Compound, Symmetry, Case, Method, Mean specific surface energy [J m⁻²], "Average of the principal surface stresses (mean of both faces, tension positive) [N/m]"
CaBe₁₃(111) surface, Fm-3c, "top layer 3 Be, then Be and, on the other side, top layer 3 Be, then Ca", r2SCAN, 2.43, 0.9